First-principles data

DFT-LDA run on InAl2N3 in Cc, neutral N vacancy (site 1 of 3), 36-atom cell, from the pure elements (remark: doubtful: it includes the strain energy of another functional's geometry) finished: formation energy E_f = 3.87 eV
DFT-LDA run on BaMgAu in No. 187, neutral C at an interstitial site, 24-atom supercell, referenced to the pure elements (remark: doubtful: it includes the strain energy of another functional's geometry) finished: formation energy E_f = 2.06 eV
HSE06+D3(BJ) run on HfTaSnSe6 in No. 8, neutral H at an interstitial site, 27-atom supercell, referenced to the pure elements (remark: doubtful: it includes the strain energy of another functional's geometry) finished: formation energy E_f = 0.29 eV
DFT (PBEsol) run on Sc4Pt2PdAg in R-3m, neutral Pt-on-Pd antisite, 32-atom cell, from the pure elements finished: formation energy E_f = -0.59 eV
MS-PBEl run on HfNiAuAl in No. 164, neutral vacant Al site (next to 6 Ni), 32-atom supercell, referenced to the pure elements (remark: doubtful: it includes the strain energy of another functional's geometry) finished: formation energy E_f = 3.64 eV
DFT-LDA run on TiAl7 in No. 225, neutral vacant Al site (next to 12 Al), aluminum-rich, 32 atoms/cell (remark: doubtful: it includes the strain energy of another functional's geometry) finished: formation energy E_f = 0.07 eV
r2SCAN meta-GGA run on HfZrTiPd2Ni2As4 in No. 6, neutral vacant As site (7-fold site), 44-atom supercell, referenced to the pure elements finished: formation energy E_f = 3.25 eV
HSE06 hybrid DFT run on Cs5HF4 in No. 87, neutral vacant Cs site (next to 4 F and 2 H), 30-atom supercell, referenced to the pure elements (remark: doubtful: it includes the strain energy of another functional's geometry) finished: formation energy E_f = 3.20 eV
DFT (PBEsol) run on Sr2Au4AgSn3 in P-4m2, neutral Sr-on-Sn antisite (5-fold site), 30-atom cell, from the pure elements finished: formation energy E_f = 0.67 eV
r2SCAN meta-GGA run on Ca2IrB in No. 160, neutral vacant B site, 28-atom supercell, referenced to the pure elements finished: formation energy E_f = 1.32 eV
PET-OMat-S (machine-learned potential) run on Li2SrSe2 in No. 164, neutral interstitial Sr, 30-atom supercell, referenced to the pure elements finished: formation energy E_f = 2.32 eV
HSE06 hybrid DFT run on CaMgSn6 in P4/mmm, neutral Ca-on-Mg antisite, 32-atom cell, from the pure elements (remark: doubtful: it includes the strain energy of another functional's geometry) finished: formation energy E_f = -1.68 eV